Simulation summary

thermal ALD cycle MoF$_{5}$ → purge → SiH$_{3}$CH$_{3}$ → purge for Mo$_{5}$Si$_{3}$ on the Si-terminated (110) surface of Mo$_{5}$Si$_{3}$, doses: 10 Pa for 2 s then 100 Pa for 10 s, with 5 s purges / a mean-field microkinetic model on rev-vdW-DF2 (worse than guessing on published processes) (remark: this model missed its lab check; growth from the precursor alone may be false; saturation is unsure, as dense layers rebuild the surface; no growth of Mo5Si3, with solid C favoured; that may be false, as this functional puts deposition too far uphill) / net Mo growth per cycle (300 °C) 0.00 atoms/nm² / net Si growth per cycle (300 °C) 0.00 atoms/nm² / net Mo growth per cycle (400 °C) 0.00 atoms/nm² / net Si growth per cycle (400 °C) 0.00 atoms/nm²